Calculated properties

compound & space group & system & functional & remark & result & expt. \\
\hline
AlScO$_{3}$ & R3c & - & DFT-HSE06 & - & calculated band gap 6.7 eV & - \\
Sn$_{4}$Cu & Ccce & - & DFT-PBEsol & - & lowest optical phonon at the zone centre (negative if imaginary) 35.14 cm⁻¹ & - \\
Cu$_{2}$GeSSe$_{2}$ & Imm2 & - & r2SCAN+SOC & - & density of states within about 0.2 eV of the Fermi level 0.159 states/eV per atom & - \\
ScZn$_{2}$LiO$_{4}$ & I$\bar{4}$2m & - & MACE-MPA-0 (machine-learned potential) & without LO-TO splitting & highest zone-center phonon 573 cm-1 & - \\
ScNi4Pb & Cmmm & - & r2SCAN+rVV10 & - & density of states within about 0.2 eV of the Fermi level 0.881 states/eV per atom & - \\
Ti$_{2}$Zr$_{3}$Zn & P4/mmm & - & DFT-r2SCAN & - & formation energy 0.0 eV/atom & - \\
SnInCu$_{2}$Sb$_{2}$ & R3m & - & PET-OMat-S (machine-learned potential) & doubtful: it relaxed to a cell whose proportions differ from the given one's by over 8% & shear modulus (Hill average) 10.77 GPa; Young's modulus (Hill average) 30.61 GPa; elastic constant C11 81.00 GPa; elastic constant C12 55.42 GPa; elastic constant C13 60.95 GPa; elastic constant C33 67.00 GPa & - \\
ZrHf$_{3}$C$_{2}$N$_{2}$ & Pmm2 & - & DFT-PBEsol & - & formation energy -1.5 eV/atom & - \\
MgCu2SiS4 & Pmn21 & -3.6% biaxial strain in the (010) plane & DFT-r2SCAN & - & energy relative to the unstrained cell 20.23 meV/atom; mean in-plane stress, positive in tension -4.755 GPa & - \\
ZnHg$_{2}$MgTe$_{4}$ & P$\bar{4}$m2 & - & DFT-PBEsol & - & volume 32 Å³/atom & - \\
ZnHgCd$_{2}$Se$_{4}$ & Cm & -1.6% biaxial strain parallel to (001) & Stillinger-Weber (force field) & - & energy relative to the unstrained cell 4.184 meV/atom; mean in-plane stress, positive in tension -1.594 GPa & - \\
Bi$_{2}$S$_{3}$ & P2$_{1}$/c & - & optB86b-vdW & - & calculated band gap 0.6 eV & Bi2S3 (Pnma): band gap 1.3 eV (298 K) \\
CaMg2Cd3 & P4/mmm & - & DFT-HSE06 & - & formation energy -0.2 eV/atom & - \\
MgHgZn2Se4 & R3m & - & DFT-r2SCAN & - & hole mass (harmonic mean over directions) 0.323 m_e & - \\
SbOF & Pna21 & - & G0W0+BSE & - & binding energy of the lowest direct exciton 0.840 eV; energy of the lowest bright exciton 4.692 eV; refractive index at 589 nm with excitons 2.029 & - \\
Ti$_{3}$ZrN$_{4}$O$_{2}$ & Amm2 & - & DFT-HSE06 & doubtful: it includes the strain energy of another functional's geometry & energy of mixing from Zr2N2O and Ti2N2O in the I4/mmm structure 24.95 meV/atom & - \\
ZrSnHfSe$_{5}$Te & Cm & - & rev-vdW-DF2 & - & density of states within about 0.4 eV of the Fermi level 0.222 states/eV per atom & - \\
Ni$_{3}$La$_{2}$Si & P$\bar{6}$m2 & - & SevenNet-l3i5 (machine-learned potential) & - & bulk modulus 91 GPa & - \\
Sb3S2 & R-3m & - & DFT-HSE06 & - & volume 26 Å³/atom & - \\
AsNS$_{2}$F$_{6}$ & C2/m & - & HSE06+D3(BJ) & - & lowest optical phonon at the zone centre (negative if imaginary) 50.69 cm⁻¹ & - \\
LiInRuH6 & P312 & - & DFT-PBEsol & - & calculated band gap 1.7 eV & - \\
CdSnSe2 & C2/m & - & DFT (LDA) & - & density of states within about 0.4 eV of the Fermi level 0.194 states/eV per atom & - \\
InSbS$_{3}$ & Cmc2$_{1}$ & under uniaxial strain of +2.4% in the [010] direction, other dimensions fixed & PBE0 & - & calculated smallest direct gap 2.344 eV & - \\
SrCa2Sb2 & P-3m1 & - & DFT-PBEsol & - & hole mass (harmonic mean over directions) 0.410 m_e; shear modulus (Hill average) 17.13 GPa; Young's modulus (Hill average) 43.70 GPa; elastic constant C11 59.75 GPa; elastic constant C12 27.06 GPa & - \\
LaScNi2Sn2 & P-3m1 & +1.5% shear strain between [11-20] and [0001] & DFT-HSE06 & without LO-TO splitting & highest zone-center phonon 236 cm-1 & - \\
SbSeCl & P3m1 & - & PET-OMat-S+D3(BJ) (machine-learned potential) & - & volume 28 Å³/atom & - \\
In$_{4}$ScLuS$_{8}$ & C2/m & -2% biaxial strain parallel to (010) & DFT-PBEsol & - & lowest optical phonon at the zone centre (negative if imaginary) 48.63 cm⁻¹ & - \\
Zr$_{3}$SnCGe$_{3}$ & P3m1 & - & DFT-HSE06 & - & lowest optical phonon at the zone centre (negative if imaginary) -77.52 cm⁻¹ & - \\
CrVO4-type InPO$_{4}$ & - & - & DFT-PBEsol & - & formation energy -2.1 eV/atom & - \\
Ga$_{2}$CuAuSe$_{4}$ & I$\bar{4}$ & - & SCAN+rVV10 & - & volume 23 Å³/atom & - \\
Zr$_{2}$Ge & I4/mcm & - & HISS+SOC & - & volume 20 Å³/atom & - \\
TiSiO4 & Cmmm & - & DFT-PBEsol & - & lowest optical phonon at the zone centre (negative if imaginary) 80.02 cm⁻¹ & - \\